First-principles data

r²SCAN gives N-decorated asymmetric Σ75 (3 -4 0)/(2 -11 10) GB (52.2°) in fcc Cu (lowest arrangement found, 4.17 solute atoms per nm²) (remark: the solute changed the boundary's structure) a minimum N-Cu distance of 1.89 Å, a mean Bader charge on solute N of -1.24 e and a mean Voronoi volume of the nitrogen solutes of 8.2 Å^3.